Simulation summary

Crystal, Symmetry, System, Functional, DOS near EF (about ±0.2 eV) [states/eV per atom], Elastic strain energy [meV atom⁻¹], avg. in-plane stress (+ = tension) [GPa]
Nb₆CuAsP, #174, "(0001) biaxial strain, ε = +1.2%", HSE06, 0.633, 2.854, 2.929